Simulation summary

compound; symmetry; system; theory; remark; result
Ge2SeTe; R3m; +3% uniaxial strain along [1-100], other dimensions held; r2SCAN0; -; computed smallest direct gap 2.072 eV
monoclinic GaInAuCa; C2/m; at 3 GPa; hybrid DFT (HSE06); -; volume 21 Å³/atom
orthorhombic Al2MoTi; Imm2; -; DFT-PBEsol; without LO-TO splitting; top optical phonon 366 cm-1
orthorhombic CuK3O2; Ibam; -; revM11; -; computed band gap 7.9 eV
monoclinic SiGe5P8; Cc; -; WC; doubtful: it includes the strain energy of another functional's geometry; energy of mixing from Si3P4 and Ge3P4 in the P31c structure 1.571 meV/atom
tetragonal TaRhO4; I41md; -; DFT (r2SCAN); -; "lattice constant a 6.681 Å; lattice constant c 6.031 Å; density 8.582 g/cm³; mean distance to the nearest neighbour 1.967 Å"
tetragonal Ca6La3SrBa2; I4mm; +1.5% biaxial strain in the (110) plane; DFT-PBEsol; without LO-TO splitting; top optical phonon 153 cm-1
rhombohedral IGZO (InGaZnO4); R3m; -4.5% uniaxial strain along [11-20]; DFT (r2SCAN); -; static permittivity 11